crystal; space group; method; remark; formation enthalpy [eV per atom]
monoclinic MoSe8Ti2Zr; P2/m; SevenNet-l3i5 (machine-learned potential); doubtful: it includes the strain energy of another functional's geometry; -1.0